In5NP2As2 (Cm, No. 8) was studied in r2SCAN+D3(BJ)-ATM, where its calculated E_LUMO − E_HOMO equals 0.000 eV.
Al at the Ge position in wurtzite-derived MnGeN2 (1 in 8) was studied in HSE06, where its calculated E_LUMO − E_HOMO equals 0.000 eV.
A neutral vacant S site (site 6 of 7) in Hf3TiS7Se (Cm, No. 8) (36-atom cell) was studied in HSE06+D3(BJ), where its calculated E_LUMO − E_HOMO equals 1.116 eV, its total magnetic moment per cell equals 2 μB and its max. atomic spin moment ms equals 0.734 μB.
Within HSE06, a neutral La vacancy (6-fold site) in La4N2O3 (C2/m) (45-atom cell) is found to have a calculated E_LUMO − E_HOMO of 1.319 eV, a total magnetic moment per cell of 3 μB and a max. atomic spin moment ms of 0.884 μB.
Within PBEsol, Co at the Au position in Ba3Au2Zn2As4 (P-3m1, No. 164) (1 in 6) (remark: doubtful: the moment doesn't fit the electron count, so bands are partly filled on this k-mesh) is found to have a calculated E_LUMO − E_HOMO of 0.000 eV.
Within PBEsol, a neutral N interstitial in HC2N3 (Cmc21) (48-atom cell) is found to have a calculated E_LUMO − E_HOMO of 0.541 eV.
Within AM05, BeHfSi (P63/mmc) is found to have a calculated E_LUMO − E_HOMO of 0.000 eV.
Within HSE06, a neutral Sn-on-Se antisite (next to 5 Pb and 1 Sn) in Pb3SnSe4 (P-1) (32-atom cell) is found to have a calculated E_LUMO − E_HOMO of 0.000 eV.
Cs2PtF6 (P-3m1) was studied in AM05, where its calculated E_LUMO − E_HOMO equals 2.521 eV.
A neutral Cd vacancy in Cd2SnO4 (C2/m) (28-atom cell) was studied in DD-PBE0, where its calculated E_LUMO − E_HOMO equals 0.713 eV, its total magnetic moment per cell equals 2 μB and its max. atomic spin moment ms equals 0.611 μB.
Within GFN1-xTB (tight binding), Sb at the W position (site 4 of 4) in ordered WS0.5Se1.5 (P3m1, No. 156) (1 in 12) (remark: doubtful: it relaxed to a cell whose proportions differ from the given one's by over 8%) is found to have a calculated E_LUMO − E_HOMO of 0.000 eV.
Ti substituting for Hf in HfZr4Zn5 (P4/mmm) (1 in 4) was studied in vdW-DF2, where its calculated E_LUMO − E_HOMO equals 0.000 eV.
Within optB86b-vdW, In3Ga3As4Sb2 (Pm, No. 6) is found to have a calculated E_LUMO − E_HOMO of 0.000 eV.
Within GW (G₀W₀@r2SCAN), S at the I position in MgH4O2I2 (C2/m, No. 12) (1 in 6) is found to have a calculated E_LUMO − E_HOMO of 3.231 eV.
Within HSE06, a neutral vacant Sb site in B4PAsSb2 (I-42m, No. 121) (32-atom cell) (remark: doubtful: the moment doesn't fit the electron count, so bands are partly filled on this k-mesh) is found to have a calculated E_LUMO − E_HOMO of 0.000 eV, a total magnetic moment per cell of 1.5 μB and a max. atomic spin moment ms of 0.146 μB.
Within PBEsol, a neutral vacant Cl site in Cs2RuCl2Br4 (I4/mmm, No. 139) (36-atom cell) is found to have a calculated E_LUMO − E_HOMO of 0.000 eV.
Within revPBE0, As at the S position in Ba3SSe2 (C2/c, No. 15) (1 in 6) is found to have a calculated E_LUMO − E_HOMO of 1.857 eV and a total magnetic moment per cell of 1 μB.
Within HSE06, a neutral Ge vacancy (site 5 of 7) in Ge7C (Imm2) (32-atom cell) is found to have a calculated E_LUMO − E_HOMO of 0.000 eV.
O substituting for F in Fr2NaTlF6 (Fm-3m) (4.17% O) was studied in HSE06, where its calculated E_LUMO − E_HOMO equals 3.622 eV, its total magnetic moment per cell equals 1 μB and its max. atomic spin moment ms equals 0.769 μB.
S at the N position (site 2 of 4) in In2NP (P3m1, No. 156) (1 in 12) was studied in HSE06, where its calculated E_LUMO − E_HOMO equals 0.000 eV.
A neutral vacant Si site (site 5 of 5) in GeSi5 (P2, No. 3) (48-atom cell) was studied in HSE06, where its calculated E_LUMO − E_HOMO equals 0.140 eV.
Within PBEsol, Zr2Co12Si7 (P-6, No. 174) is found to have a calculated E_LUMO − E_HOMO of 0.000 eV.
Cr at the vanadium position in CaV2O6 (C2/m, No. 12) (16.7% Cr) was studied in HISS, where its calculated E_LUMO − E_HOMO equals 4.188 eV, its total magnetic moment per cell equals 1 μB and its max. atomic spin moment ms equals 0.918 μB.
Within r²SCAN, a neutral O interstitial in Hg10SSeTe8 (P1, No. 1) (40-atom cell) is found to have a calculated E_LUMO − E_HOMO of 0.000 eV.
N substituting for O (next to 3 Co and 1 Cu) in Cu2CoCrO4 (C2/m) (1 in 16) was studied in PBEsol, where its calculated E_LUMO − E_HOMO equals 0.000 eV.
Within HISS+SOC, a neutral Ge-on-Se antisite (site 1 of 8) in ordered Sn0.5Ge0.5Se (Cm, No. 8) (48-atom cell) is found to have a calculated E_LUMO − E_HOMO of 0.000 eV.
P substituting for Se in a sheet of Sn3S4Se2 (25% P) was studied in HSE06, where its calculated E_LUMO − E_HOMO equals 0.000 eV.
Br substituting for O (next to 1 Ge) in Bi2Ge3O9 (P63/m) (1 in 18) was studied in HISS, where its calculated E_LUMO − E_HOMO equals 2.284 eV, its total magnetic moment per cell equals 1 μB and its max. atomic spin moment ms equals 0.160 μB.
Within PBEsol, As at the Si position in stannite Cu2ZnSiTe4 (I-42m, No. 121) (1 in 4) is found to have a calculated E_LUMO − E_HOMO of 0.000 eV.
Si at the Ga position (site 4 of 7) in Ga7AlSe7S (P3m1, No. 156) (1 in 21) was studied in r2SCAN+D3(BJ), where its calculated E_LUMO − E_HOMO equals 0.000 eV.
S at the Se position in a sheet of TiSe2 (1 in 24) was studied in GFN1-xTB (tight binding), where its calculated E_LUMO − E_HOMO equals 0.024 eV.
Ga5AlAs3Sb3 (P3m1, No. 156) was studied in r²SCAN, where its calculated E_LUMO − E_HOMO equals 0.000 eV.